| Compound | System | Functional | Remark | Result |
|---|---|---|---|---|
| a 6-atom Rh cluster on α-cristobalite SiO2(101) with 4.9 Si-CH3 per nm² | lowest form found, unreacted with the surface | PBEsol | the same calculation in r2SCAN+rVV10 missed its lab check; an atom lies within the surface; rests on an intact structure that is metastable against reacting with the surface | binding energy per atom against isolated adatoms (positive if bound) 1.44 eV; energy to detach one atom as an isolated adatom 2.13 eV |
| Co_3 on Si(111):CH3, one CH3 per outermost Si atom | putative global minimum, unreacted with the surface | PBEsol | the same calculation in r2SCAN+rVV10 missed its lab check; an atom lies within the surface; may include a change of the surface itself; includes the cost of raising sunken adatoms to the surface; the flat form isn't level | binding energy per atom against isolated adatoms (positive if bound) 0.11 eV; energy to detach one atom as an isolated adatom -0.24 eV |
| In2 cluster adsorbed on clean AlN(10-10) | putative global minimum, unreacted with the surface | r²SCAN+rVV10 | this method missed its lab check | binding energy per atom against isolated adatoms (positive if bound) 0.09 eV; energy to detach one atom as an isolated adatom 0.17 eV; binding energy per atom against free atoms (positive if bound) 2.28 eV |
| 3-atom Al cluster on bare Ti-terminated TiN(111) | putative global minimum, unreacted with the surface | RPBE | the same calculation in r2SCAN+rVV10 missed its lab check; the program warned about an electronic state; the slab's magnetism may be an artefact | binding energy per atom against isolated adatoms (positive if bound) 0.39 eV; energy to detach one atom as an isolated adatom 0.83 eV |
| adsorbed copper cluster of 6 atoms on single-layer MoS2 | putative global minimum, unreacted with the surface | rev-vdW-DF2 | the same calculation in r2SCAN+rVV10 missed its lab check | binding energy per atom against isolated adatoms (positive if bound) 0.95 eV; energy to detach one atom as an isolated adatom 1.72 eV; energy per atom relative to the bulk metal 1.25 eV; binding energy per atom against free atoms (positive if bound) 2.35 eV; energy to split into adsorbed clusters of 4 and 2 atoms 2.14 eV; energy to split into adsorbed clusters of 3 and 3 atoms 2.38 eV |
| 2-atom Ti cluster on bare Ta-terminated θ-TaN(0001) | putative global minimum, unreacted with the surface | RPBE | the same calculation in r2SCAN+rVV10 missed its lab check | binding energy per atom against isolated adatoms (positive if bound) -0.07 eV; energy to detach one atom as an isolated adatom -0.15 eV; energy per atom relative to the bulk metal 0.03 eV; binding energy per atom against free atoms (positive if bound) 4.79 eV |
| a 2-atom Ir cluster on Cu(100) | lowest form found, unreacted with the surface | r²SCAN+rVV10 | this method missed its lab check | binding energy per atom against isolated adatoms (positive if bound) 0.55 eV; energy to detach one atom as an isolated adatom 1.10 eV; energy per atom relative to the bulk metal 2.00 eV; binding energy per atom against free atoms (positive if bound) 5.57 eV |
| cluster of 3 ruthenium atoms on the molybdenum (110) surface with half a monolayer of oxygen ordered (2×1) in threefold hollow sites | lowest-energy isomer located, incl. any surface reaction | RPBE | the same calculation in r2SCAN+rVV10 missed its lab check; it reacts with the surface, and a lower structure may well be missing | binding energy per atom against isolated adatoms (positive if bound) 0.70 eV; energy per atom relative to the bulk metal 1.13 eV; binding energy per atom against free atoms (positive if bound) 4.85 eV |